Computed values

Compound  Case  Method  Remark  Result
amorphous In-Ga-Zn oxide (In:Ga:Zn = 2:1:1)  In atom (bonded to 5 O; 2.43 Å from the defect) at interstitial H (charge +1; as a hydroxyl; nearest metals In at 2.4 Å, In at 2.5 Å, Ga at 2.6 Å, In at 2.8 Å and In at 3.0 Å)  r2SCAN  such values missed their lab check, which had only other elements; a learned potential made the glass  nuclear quadrupole interaction constant C_Q(¹¹⁵In) 230 MHz; electric-field-gradient (EFG) asymmetry η 0.50
low-density a-InGaZnO4 model with ρ = 4.75 g·cm⁻³  In atom (with a share of the trapped electrons; neighbours O at 2.08, 2.11, 2.14 and 2.15 Å; nearest metal In at 2.96 Å; 1.88 Å from the defect) at an O vacancy (charge 0; the missing O was bonded to 3 In; nearest metals In at 1.7 Å, In at 1.9 Å, In at 2.0 Å, Zn at 3.1 Å and Zn at 3.4 Å)  HSE06 on r²SCAN geometries  such values missed their lab check, which had only other elements; a learned potential made the glass  nuclear quadrupole interaction constant C_Q(¹¹⁵In) 128 MHz; electric-field-gradient (EFG) asymmetry η 0.66
In-Zn-O in the amorphous phase (In:Zn at. ratio 1:2)  In atom (bonded to 6 O; 2.81 Å from the defect) at an O vacancy holding two H (charge +2; as one H on metal and a hydroxyl; the missing O was bonded to 2 In and 2 Zn; nearest metals Zn at 2.0 Å, In at 2.1 Å, In at 2.6 Å, Zn at 3.0 Å and Zn at 3.0 Å)  r2SCAN  such values missed their lab check, which had only other elements; a learned potential made the glass  nuclear quadrupole interaction constant C_Q(¹¹⁵In) -285 MHz; electric-field-gradient (EFG) asymmetry η 0.51
amorphous In-Ga-Zn oxide (In:Ga:Zn = 2:1:2)  In atom (bonded to 5 O; to 6 O without the defect; 3.65 Å from the defect) at interstitial H (charge -1; as a hydroxyl; nearest metals Zn at 2.6 Å, In at 2.7 Å, In at 2.7 Å, In at 2.8 Å and Zn at 3.0 Å)  HSE06 on r²SCAN geometries  such values missed their lab check, which had only other elements; a learned potential made the glass; metals trap two of the electrons, and in HSE06 such forms are almost never as stable as charge +1; includes a lasting rearrangement of the glass  nuclear quadrupole interaction constant C_Q(¹¹⁵In) 103 MHz
amorphous 2:2:1 indium-gallium-zinc oxide  In atom (with a share of the trapped electrons; neighbours O at 2.13, 2.22 and 2.32 Å; nearest metal In at 2.77 Å; 4.4 Å from the defect) at interstitial H (charge -1; as a hydroxyl; nearest metals In at 2.5 Å, In at 2.7 Å, Ga at 2.8 Å, In at 2.8 Å and In at 2.9 Å)  LAK on r²SCAN geometries  such values missed their lab check, which had only other elements; a learned potential made the glass; metals trap two of the electrons, and in HSE06 such forms are almost never as stable as charge +1  nuclear quadrupole interaction constant C_Q(¹¹⁵In) -336 MHz; electric-field-gradient (EFG) asymmetry η 0.43
amorphous 1:2:1 indium-gallium-zinc oxide  In atom (bonded to 5 O; to 6 O without the defect; 3.68 Å from the defect) at an O vacancy holding one H (charge -1; as H on metal; the missing O was bonded to 3 In and 1 Ga; nearest metals Ga at 2.3 Å, In at 2.3 Å, In at 2.4 Å, In at 2.5 Å and Zn at 3.1 Å)  HSE06 on r²SCAN geometries  such values missed their lab check, which had only other elements; a learned potential made the glass; it may ionize in a larger cell; metals trap two of the electrons, and in HSE06 such forms are almost never as stable as charge +1; includes a lasting rearrangement of the glass  nuclear quadrupole interaction constant C_Q(¹¹⁵In) -191 MHz
amorphous 4:2:3 indium-gallium-zinc oxide  In atom (bonded to 6 O; 3.75 Å from the defect) at an O vacancy (charge +2; the missing O was bonded to 1 In, 2 Ga and 1 Zn; nearest metals In at 2.2 Å, Ga at 2.2 Å, Ga at 2.4 Å, Zn at 3.1 Å and Ga at 3.2 Å)  HSE06 on r²SCAN geometries  such values missed their lab check, which had only other elements; a learned potential made the glass; the structure isn't a minimum in HSE06  nuclear quadrupole interaction constant C_Q(¹¹⁵In) 167 MHz
amorphous 3:1:2 indium-gallium-zinc oxide  In atom (bonded to 5 O at 2.07 to 2.18 Å) (the lower in coupling of 2 such), no defects, quench #5  r2SCAN  such values missed their lab check, which had only other elements; a learned potential made the glass  nuclear quadrupole interaction constant C_Q(¹¹⁵In) 153 MHz; electric-field-gradient (EFG) asymmetry η 0.26
amorphous 5:1:6 indium-gallium-zinc oxide  In atom (bonded to 6 O; 2.87 Å from the defect) at interstitial H (charge -1; as H on metal; nearest metals Zn at 1.7 Å, Zn at 1.7 Å, Zn at 1.8 Å, In at 2.9 Å and Zn at 3.3 Å)  HSE06 on r²SCAN geometries  such values missed their lab check, which had only other elements; a learned potential made the glass; usually not the lowest form at this charge; includes a lasting rearrangement of the glass  nuclear quadrupole interaction constant C_Q(¹¹⁵In) 203 MHz
amorphous 10:1:1 indium-gallium-zinc oxide  In atom (bonded to 6 O; to 5 O without the defect; 3.98 Å from the defect) at interstitial H (charge -1; as H on metal; nearest metals In at 1.7 Å, In at 2.2 Å, Zn at 2.3 Å, Zn at 3.4 Å and In at 3.5 Å)  LAK on r²SCAN geometries  such values missed their lab check, which had only other elements; a learned potential made the glass; usually not the lowest form at this charge; includes a lasting rearrangement of the glass  nuclear quadrupole interaction constant C_Q(¹¹⁵In) -309 MHz
amorphous In-Ga-Zn oxide (In:Ga:Zn = 3:1:1)  In atom (bonded to 6 O; to 5 O without the defect; 3.04 Å from the defect) at interstitial H (charge -1; as H on metal; nearest metals In at 1.8 Å, Ga at 1.9 Å, In at 2.8 Å, In at 3.0 Å and In at 3.2 Å)  r2SCAN  such values missed their lab check, which had only other elements; a learned potential made the glass; usually not the lowest form at this charge  nuclear quadrupole interaction constant C_Q(¹¹⁵In) 219 MHz; electric-field-gradient (EFG) asymmetry η 0.60
amorphous 4:1:1 indium-gallium-zinc oxide  In atom (bonded to 6 O at 2.06 to 2.34 Å), no defects, quench #3  LAK on r²SCAN geometries  such values missed their lab check, which had only other elements; a learned potential made the glass  nuclear quadrupole interaction constant C_Q(¹¹⁵In) 269 MHz